Simulation summary

cubic Mg6 O8 Ti1 in Fm-3m by SevenNet-l3i5 (machine-learned potential) → volume per atom 10 Å3/atom
HfSnS4 in P-3m1 by r²SCAN+D3(BJ) → volume per atom 23 Å3/atom
trigonal Al1 As1 N1 Sb1 in P3m1 by PET-OMat-S (machine-learned potential) → volume per atom 21 Å3/atom
hexagonal Ga1 Gd1 Hg1 in P6$_3$/mmc by DFT-PBEsol → volume per atom 22 Å3/atom
tetragonal Cu14 Ge1 Mn1 in P4/mmm by DFT-HSE06 → volume per atom 12 Å3/atom
monoclinic Ag1 Al1 Cd1 Te3 in Cm by DFT-PBEsol → volume per atom 31 Å3/atom
rhombohedral Co2 Cu3 in R-3m by DFT-r2SCAN → volume per atom 11 Å3/atom
LiLuS2 in R-3m, -1.5% biaxial strain in the (0001) plane by DFT-PBEsol → volume per atom 18 Å3/atom
tetragonal Ag2 Ca3 Ga1 in P4/mmm by DFT (LDA) → volume per atom 23 Å3/atom
Mg3CdO4 in R-3m by DFT-r2SCAN → volume per atom 10 Å3/atom
orthorhombic Be1 Hg1 Pb1 Se4 in Ama2 by MACE-MPA-0 (machine-learned potential) → volume per atom 28 Å3/atom
ErAgS2 in I41md by PET-OMat-S (machine-learned potential) → volume per atom 22 Å3/atom
tetragonal Al1 Ga6 Mg1 in P4/mmm, at 2.5 GPa by PET-OMat-S (machine-learned potential) → volume per atom 18 Å3/atom
tetragonal Fe1 Ni1 Pt2 in I4/mmm by DFT-r2SCAN → volume per atom 14 Å3/atom
monoclinic As1 Cd1 Ge1 P1 in Pc by PET-OMAD-S (machine-learned potential) → volume per atom 23 Å3/atom
Ba2IrNiZn6 in R-3m, -2% uniaxial strain along [1-100] by PET-OMat-S (machine-learned potential) → volume per atom 22 Å3/atom